Simulation summary

BiRhSr (space group No. 11) was studied in r2SCAN+rVV10, where its unscreened free-carrier plasma energy ħω_p equals 1.80 eV, its lowest principal unscreened plasma frequency equals 0.67 eV, its lowest plasmon energy ħω_pl equals 10.44 eV, its solar absorptance of an opaque sample equals 53 %, its fraction of daylight transmitted by a 10-nm-thick film equals 31 % and its bandwidth of hyperbolic dispersion equals 0.00 eV. HgLuCsTe3 (space group No. 63) was studied in r2SCAN+rVV10, where its number of 5p electrons per cesium atom in filled states equals 6.0, its Cs 5p-band center vs. VBM (occupied states) equals -8.86 eV, its number of 5d electrons per lutetium atom in filled states equals 1.9, its number of 4f electrons per lutetium atom in filled states equals 14, its Lu 4f-band center vs. VBM (occupied states) equals -5.36 eV and its number of 5d electrons per mercury atom in filled states equals 9.9. Within r2SCAN, Sn5Pt2Ca5 (space group No. 12) is found to have a formation energy per atom of -0.77 eV per atom. Within r2SCAN, Rh5Ru3 (space group No. 25) is found to have a K_0 of 302 GPa. Within r2SCAN, BaPd2In2 (space group I4/mmm) is found to have an EFG V_zz (Ba) of 0.38 ×10²¹ V/m², an EFG asymmetry parameter η at the Ba site of 0.00, an absolute value of the nuclear quadrupole coupling constant of barium of 2.19 MHz and a highest NQR transition frequency for Ba of 1.09 MHz. ScCoSr3O6 (space group No. 167) was studied in r2SCAN+U, where its elastic modulus c11 equals 229 GPa, its elastic modulus c12 equals 82.2 GPa, its elastic modulus c13 equals 60.4 GPa, its elastic modulus c33 equals 316 GPa, its elastic modulus c44 equals 72.7 GPa and its elastic modulus c14 equals 8.4 GPa. NpEuO3 (space group No. 62) was studied in r2SCAN+U, where its formation energy per atom equals -3.44 eV per atom. Within r2SCAN, CuFeTi2 (space group No. 225) is found to have an unscreened free-carrier plasma energy ħω_p of 4.71 eV, a lowest plasmon energy ħω_pl of 8.03 eV, a solar absorptance of an opaque sample of 44 %, a fraction of daylight transmitted by a 10-nm-thick film of 23 % and an avg. Im ε_inter for λ from 800 to 2500 nm of 26. AlPd2Sr2 (space group No. 43) was studied in r2SCAN, where its elastic modulus c44 equals 23.1 GPa, its elastic modulus c55 equals 23.7 GPa and its elastic modulus c66 equals 32.7 GPa. BiAlIrO6 (space group P-31c) was studied in r2SCAN shifted to the HSE06 gap, where its refractive index extrapolated to infinite wavelength equals 3.61, its optical dielectric constant equals 13.1, its refractive index at 589 nm equals 2.07, its birefringence in the long-wavelength limit equals 0.231, its birefringence at 589 nm equals 0.750 and its photon energy hν at the 1 per micron onset of direct absorption equals 0.84 eV. MoTiC2 (space group No. 160) was studied in r2SCAN (remark: metallic, and in good metals electrons carry most of the heat), where its bulk-to-shear modulus ratio equals 1.41, its compressional wave velocity equals 9.42 km s⁻¹, its shear sound velocity equals 5.68 km s⁻¹, its Debye velocity equals 6.28 km s⁻¹, its Debye temperature T_D equals 861 K and its amorphous limit of the lattice thermal conductivity equals 2.4 W/(m·K). Hf2YP3 (space group No. 71) was studied in r2SCAN, where its Y 4d contribution to N(E_F) in states per eV per Y atom equals 0.32, its Hf 5d contribution to N(E_F) in states per eV per Hf atom equals 0.57 and its P 3p contribution to N(E_F) in states per eV per P atom equals 0.10. Within r2SCAN+U+rVV10, VTlCsCl6 (space group No. 5) is found to have a V 3d-band center vs. VBM (occupied states) of -2.74 eV, a number of 3p electrons per chlorine atom in filled states of 5.4 and a Cl 3p-band center vs. VBM (occupied states) of -2.10 eV. Within r2SCAN, Zn11Rh18B8 (space group No. 127) is found to have an optical dielectric constant (real part, 633 nm) of -0.22 and an imaginary permittivity ε″ at 633 nm of 17. PdIrLaGe2 (space group No. 129) was studied in r2SCAN, where its electronic DOS at the Fermi energy equals 0.38 per eV per atom. Within r2SCAN shifted to the HSE06 gap, Ta2CaO6 (space group No. 136) is found to have a photon energy hν at the 1 per micron onset of direct absorption of 4.63 eV, a theoretical absorption onset relative to the band gap of 0.47 eV, a photon energy hν at the 10 per micron onset of direct absorption of 5.00 eV, a direct contribution to the absorption coefficient at 589 nm of 0.00 per μm and a η_max of an ideal 0.5 μm thick solar cell (direct transitions only) of 0.0 %. AuAg2Ca4 (space group No. 166) was studied in r2SCAN, where its ε_2 at 0.5 eV excluding the intraband (Drude) term equals 87, its ε_2 at 0.75 eV excluding the intraband (Drude) term equals 72, its ε_2 at 1 eV excluding the intraband (Drude) term equals 34, its ε_2 at 1.25 eV excluding the intraband (Drude) term equals 20, its ε_2 at 1.5 eV excluding the intraband (Drude) term equals 10 and its ε_2 at 2 eV excluding the intraband (Drude) term equals 4.7. Al2Co2Ge (space group No. 164) was studied in r2SCAN, where its shortest Co–Ge distance equals 2.38 Å and its shortest Co–Al distance equals 2.45 Å. Within r2SCAN+rVV10, Ba2GeAsP (space group No. 11) is found to have a λ at the reflectance dip of 600 nm and a R_min at the reflectivity dip of 29 %. Y3S4 (space group Cmmm) was studied in r2SCAN, where its number of 4d electrons per yttrium atom in filled states equals 1.9, its number of 3p electrons per sulfur atom in filled states equals 4.7 and its centroid of the occupied S 3p PDOS (E_F = 0) equals -4.37 eV. CdPtUO6 (space group P-31c) was studied in r2SCAN, where its absolute value of the nuclear quadrupole coupling constant of oxygen equals 6.91 MHz and its highest NQR transition frequency for O equals 1.98 MHz. Within r2SCAN, L21 InAu2Th is found to have an unscreened free-carrier plasma energy ħω_p of 6.24 eV, a lowest plasmon energy ħω_pl of 12.84 eV, a −ε′/ε″ (633 nm) of 1.2, a solar absorptance of an opaque sample of 33 %, a fraction of daylight transmitted by a 10-nm-thick film of 46 % and an avg. Im ε_inter for λ from 800 to 2500 nm of 37. Within r2SCAN+rVV10, ZrMg2N2 (space group No. 164) is found to have a ⟨q_Bader⟩(Mg) of 1.03 e, a ⟨q_Bader⟩(Zr) of 2.21 e and a ⟨q_Bader⟩(N) of -2.14 e. SmK3Si2O7 (space group No. 193) was studied in r2SCAN shifted to the HSE06 gap (remark: 4f levels left out), where its photon energy hν at the 1 per micron onset of direct absorption equals 6.22 eV, its theoretical absorption onset relative to the band gap equals 1.02 eV, its photon energy hν at the 10 per micron onset of direct absorption equals 7.43 eV, its direct contribution to the absorption coefficient at 589 nm equals 0.00 per μm and its η_max of an ideal 0.5 μm thick solar cell (direct transitions only) equals 0.0 %.